[rVV10] Ge3O4 (P21/c), uniaxially strained by +0.75% along [001]: calculated minimum direct band gap = 2.922 eV